Q: What does vdW-DF-C09 give for orthorhombic Fe2HfSi2(010) surface [No. 57] (13.9 Å thick film)?
A: The net magnetic moment is 0.19 μB per atom.

Q: What does DFT-HSE06 give for orthorhombic Sc2Mn2FeCo3C2 [No. 69]?
A: The net magnetic moment is 1.30 μB per atom.

Q: What does DFT-PBEsol give for FeRuGa [Pm] (remark: doubtful: it relaxed to a cell whose proportions differ from the given one's by over 8%)?
A: The net magnetic moment is 0.43 μB per atom.

Task: estimate the DFT-HSE06 result for A-Gd2O3(11-20) surface (5.6 Å thick film).
Answer: net magnetic moment 2.80 μB per atom

Q: What does DFT-PBEsol give for monoclinic Ba2CoB2O6(100) surface [No. 12] (4.2 Å thick film) (remark: not the ground state)?
A: The net magnetic moment is 0.27 μB per atom.

Q: What does DFT-r2SCAN give for Cu3Ta2O8 [P-1] (remark: not the ground state)?
A: The net magnetic moment is 0.23 μB per atom.

Q: What does DFT-HSE06 give for triclinic Mg2CuAs2O8(001) surface [No. 2] (12.4 Å thick film)?
A: The net magnetic moment is 0.08 μB per atom.

Task: estimate the DFT-r2SCAN result for tetragonal MnRh2Al3(101) surface [No. 123] (11.2 Å thick film).
Answer: net magnetic moment 0.50 μB per atom